Computed values

r²SCAN run on YB4 [P4/mbm], La substituting for Y, 1 in 8 finished: substitution energy E_sub = 0.36 eV